Simulation summary

According to SevenNet-0 (machine-learned potential), Sc3Ga (Pm-3m) has a K_0 of 70 GPa.
At the PBEsol level, K2PBr5 (I4mm) shows a K_0 of 13 GPa.
At the PBEsol level, Rb2KI3 (P-3m1) shows a K_0 of 11 GPa.
According to BEEF-vdW, Mg2HgZnS4 (P-4m2) has a K_0 of 55 GPa.
At the PBEsol level, ScGaBi2S6 (Pm) shows a K_0 of 37 GPa.
At the PET-OMat-S (machine-learned potential) level, Ba2SeS2 (C2/m) shows a K_0 of 38 GPa.
According to LDA, TaZr2 (P6/mmm) has a K_0 of 138 GPa.
At the MACE-MPA-0 (machine-learned potential) level, Hf4PbGeAs6 (I-42m) shows a K_0 of 113 GPa.
At the PET-OMat-S (machine-learned potential) level, BaSrCa2Cu (P4/mmm) shows a K_0 of 15 GPa.
According to PBEsol, TiTaCoAl5 (P4/mmm) (remark: not the ground state) has a K_0 of 125 GPa.
According to PET-OMAD-S (machine-learned potential), SrPtO3 (Cmcm) has a K_0 of 155 GPa.
At the PBEsol level, K2SiCl6 (Fm-3m) shows a K_0 of 16 GPa.
At the r2SCAN level, Ta2CrMn3 (R-3m) (remark: doubtful) shows a K_0 of 162 GPa.
At the PBEsol level, ZnTiTa (P4/nmm) shows a K_0 of 135 GPa.
At the PBEsol level, HfPtZn (P-62m) shows a K_0 of 170 GPa.
At the PBEsol level, ordered Mg0.8Hg0.2O (C2/m) shows a K_0 of 149 GPa.